crystal  symmetry  case  experiment  functional  remark  result
GeS (germanium(II) sulfide)  Pmma, no. 51  -  GeS (Pnma): formation enthalpy = -69 kJ/mol (298 K)  rev-vdW-DF2  -  ΔEf -0.28 eV per atom
BaPbCo2O6  P-6m2, no. 187  non-spin-polarized  -  PBEsol  -  calculated band gap 0.00 eV
H2InCl5  P1, no. 1  lattice fixed to that of H2GaCl5  -  r²SCAN+D3(BJ)  -  mh* (harmonic average over directions) 1.540 m_0
Y4PdGa3  Imm2, no. 44  -  -  OFR2  -  density of electronic states g(E) within roughly 0.2 eV on either side of the Fermi level 0.712 states/eV per atom
Pb3NiN2O  P4/mmm, no. 123  -  -  SOGGA  -  magnetic moment per atom 0.04 Bohr magnetons per atom
BaSrCdP2  Cmc21, no. 36  -  -  LDA  -  mh* (harmonic average over directions) 0.304 m_0
Sc2Pd2Ge3  Cmcm, no. 63  lattice fixed to that of Sc2Ni2Ge3  -  PBEsol  -  density of electronic states g(E) within roughly 0.4 eV on either side of the Fermi level 0.400 states/eV per atom
Y6As2Sb3Bi  C2/m, no. 12  -  -  PET-OMAD-S (machine-learned potential)  -  average volume per atom 27.2 A^3/atom
PtCoO2  R-3m  -3% uniaxial strain along [1-100], other dimensions held  -  r²SCAN+SOC  -  density of electronic states g(E) within roughly 0.2 eV on either side of the Fermi level 0.116 states/eV per atom
CoPt2Al5  I4/mmm, no. 139  -  -  EAM (force field)  -  average volume per atom 15.0 A^3/atom
Si3P4  P-43m, no. 215  lattice fixed to that of Si3As4  -  HSE06+D3(BJ)  -  calculated smallest direct gap 1.479 eV
PdAuSn  F-43m, no. 216  lattice fixed to that of AgAuSn  -  r2SCAN  -  power reflection coefficient at 589 nm 58.24 %; refractive index at 589 nm 1.405; extinction coefficient κ (λ = 589 nm) 2.770; refractive index at 193 nm 1.112; extinction coefficient κ (λ = 193 nm) 1.695
CdZn3Se3Te  Ima2, no. 46  -  -  PBEsol  -  ΔEf -0.55 eV per atom
PdRu6Sn4  P3m1, no. 156  -  -  PET-OMat-S (machine-learned potential)  -  lowest q = 0 optical phonon frequency ν_opt (minus sign if imaginary) 38.75 cm^-1
Ti2Ir2Co2MgGa  P-4m2  -  -  r2SCAN  -  average volume per atom 13.7 A^3/atom
Hf6Co4Cu5Au  Amm2, no. 38  4 GPa  -  r2SCAN  -  cell parameter a 6.302 angstrom; lattice parameter b 11.57 angstrom; lattice parameter c 6.629 angstrom; crystal density 12.52 g cm⁻³; nearest-neighbor distance averaged over all atoms 2.541 angstrom; shortest center-to-vertex distance in the Cu coordination polyhedron 2.549 angstrom
SrTaNO2  Ima2, no. 46  ε_biax = -3% in the (001) plane  unstrained SrTaNO2 (perovskite, I4/mcm): optical gap = 2.1 eV (powder, 298 K, diffuse reflectance onset)  GW (G0W0@PBEsol)  -  calculated band gap 1.83 eV
PbCd2ZnSe4  P1, no. 1  Cm site ordering, fraction of unlike pairs = 46%  -  HSE06  -  cell parameter a 4.294 angstrom; lattice parameter b 8.039 angstrom; lattice parameter c 8.172 angstrom; crystal density 5.785 g cm⁻³; nearest-neighbor distance averaged over all atoms 2.593 angstrom
BaSnV2O8  P-3m1, no. 164  lattice fixed to that of BaTiV2O8  -  PBEsol  -  Voigt–Reuss–Hill shear modulus 26.58 GPa; VRH Young's modulus 72.79 GPa; elastic constant C11 149.3 GPa; elastic constant C12 89.09 GPa; elastic constant C13 59.66 GPa
Na4AlGaF10  C2/m, no. 12  applied [100]–[010] shear of +1.8%  -  r2SCAN  -  calculated smallest direct gap 6.812 eV
BaCa2NP  P4/mmm, no. 123  6 GPa  -  PET-OMAD-S (machine-learned potential)  -  average volume per atom 21.9 A^3/atom
TiTa3B4  Pmm2, no. 25  -  -  HSE06  -  density of electronic states g(E) within roughly 0.2 eV on either side of the Fermi level 0.181 states/eV per atom
Ta2Se3  P21/m, no. 11  ε_biax = +3% in the (001) plane  -  r2SCAN  -  density of electronic states g(E) within roughly 0.2 eV on either side of the Fermi level 0.391 states/eV per atom; strain-induced change in total energy 11.28 meV/atom; average in-plane stress (σxx + σyy)/2 (tensile > 0) 2.845 GPa
C4F6  R-3m  +3% biaxial strain in the (0001) plane  -  SevenNet-l3i5+D3(BJ) (machine-learned potential)  without LO-TO splitting  highest optical phonon frequency at Γ 2078 cm^-1